Mo (molybdenum) (Im-3m, No. 229), ordered alloy with Fe substituting for 1 of 16 Mo atoms, neutral Mo15Fe cell of symmetry Pm-3m, in tension along [100], other stresses relaxed by DFT-r2SCAN -> interatomic distance for the most elongated Mo–Mo neighbor pair under 11.2% tensile strain 3.504 angstrom, interatomic distance for the most elongated Mo–Mo neighbor pair under 12.5% tensile strain 3.537 angstrom, interatomic distance for the most elongated Mo–Mo neighbor pair under 13.8% tensile strain 3.577 angstrom, interatomic distance for the most elongated Mo–Mo neighbor pair under 15% tensile strain 3.586 angstrom